La2Mg3Ag [P4332] (ion: H, by: interstitial, directions: 3) was studied in r²SCAN (on a learned potential's structures, which DFT didn't relax again where its forces were small, with any size correction from that potential's own relaxations), where its migration barrier for interstitial H in all three directions equals 0.18 eV.